Computed values

Al4N2PAs (I-42m) | HSE06 hybrid DFT | average volume per atom: 15.2 A^3/atom
NiCu2 (P-3m1), +0.75% uniaxial strain along [11-20] | CHGNet 0.3.0 (machine-learned potential) | average volume per atom: 11.4 A^3/atom